DFT results

Compound, Space group, Case, Functional, Remark, Result, measured
SbAlNP, #17, -, LDA, -, density of states within about 0.2 eV of the Fermi energy 0.144 states/eV per atom, -
Ru2Ni, #164, -, HSEsol, -, density of states within about 0.2 eV of the Fermi energy 0.964 states/eV per atom; Fermi velocity averaged over the Fermi surface 5.184 10⁵ m/s, -
WMoNb, #74, -, PBEsol, -, density of states within about 0.2 eV of the Fermi energy 1.178 states/eV per atom; direction-averaged ω_p 3.617 eV; mean ρ_0 × λ over crystal directions 10.09 10⁻¹⁶ Ω m², -
Al5Ir, #47, -, PBEsol, -, density of states within about 0.2 eV of the Fermi energy 0.365 states/eV per atom, -
AgBaSi, #194, -, LDA, -, density of states within about 0.2 eV of the Fermi energy 0.834 states/eV per atom, -
YLaSeS, #160, -, r2SCAN, -, density of states within about 0.2 eV of the Fermi energy 0.417 states/eV per atom; Fermi velocity averaged over the Fermi surface 4.782 10⁵ m/s; direction-averaged ω_p 3.562 eV; free-carrier plasma energy in the ab plane 4.028 eV; free-carrier plasma energy in the c direction 2.373 eV; mean ρ_0 × λ over crystal directions 23.22 10⁻¹⁶ Ω m², -
TlMnF6, R-3, on the lattice of TlCoF6, r2SCAN+rVV10, "doubtful: the run may have ended in a false, metastable or unconverged electronic or spin state", density of states within about 0.2 eV of the Fermi energy 0.086 states/eV per atom; near-E_F spin polarization -26.27 %; maximum spin magnetic moment on a single atom 2.465 μ_B, -
Ti6CSb, #148, -, HSE06, -, density of states within about 0.2 eV of the Fermi energy 0.360 states/eV per atom; VRH shear modulus G 86.88 GPa; modulus of elasticity (Hill average) 216.4 GPa; elastic tensor component C11 258.2 GPa; elastic tensor component C12 69.17 GPa; elastic tensor component C13 90.92 GPa, -
MnCu2Al, Fm-3m, on the lattice of MnNi2Al, AM05, -, density of states within about 0.2 eV of the Fermi energy 0.348 states/eV per atom; Fermi velocity averaged over the Fermi surface 7.097 10⁵ m/s; near-E_F spin polarization -2.80 %; maximum spin magnetic moment on a single atom 3.152 μ_B, "unstrained MnCu2Al (Heusler, Fm-3m): ordered moment = 4 μB (for Mn)"
copper germanide, #221, -, r2SCAN, -, density of states within about 0.2 eV of the Fermi energy 0.301 states/eV per atom; Fermi velocity averaged over the Fermi surface 10.25 10⁵ m/s; VRH shear modulus G 50.03 GPa; modulus of elasticity (Hill average) 134.3 GPa; elastic tensor component C11 193.2 GPa; elastic tensor component C12 116.7 GPa, -
SnZnPdSc, #216, -, PBEsol, -, density of states within about 0.2 eV of the Fermi energy 0.441 states/eV per atom; Fermi velocity averaged over the Fermi surface 6.284 10⁵ m/s; VRH shear modulus G 19.94 GPa; modulus of elasticity (Hill average) 56.32 GPa; elastic tensor component C11 111.8 GPa; elastic tensor component C12 104.3 GPa, -
RuSc2Mg3, #123, -, TM, -, density of states within about 0.2 eV of the Fermi energy 0.440 states/eV per atom, -
ordered Sn0.5Ge0.25Si0.25, #160, -, r2SCAN, -, density of states within about 0.2 eV of the Fermi energy 0.076 states/eV per atom, -
GaPt6Sb, #225, -, r2SCAN, -, density of states within about 0.2 eV of the Fermi energy 0.400 states/eV per atom, -
AlV3, #223, +1.5% [110] uniaxial strain, mBEEF, doubtful: the cell isn't fully relaxed, density of states within about 0.2 eV of the Fermi energy 1.204 states/eV per atom; near-E_F spin polarization -20.89 %; maximum spin magnetic moment on a single atom 0.482 μ_B; elastic strain energy 2.224 meV per atom; stress along the uniaxial loading direction (positive for tension) -0.635 GPa, -
ordered Sr0.5Ca0.5Cd, #38, at the lattice parameters of SrCaAg2, PBEsol, -, density of states within about 0.2 eV of the Fermi energy 0.871 states/eV per atom; Fermi velocity averaged over the Fermi surface 3.970 10⁵ m/s; direction-averaged ω_p 4.282 eV; mean ρ_0 × λ over crystal directions 13.85 10⁻¹⁶ Ω m², -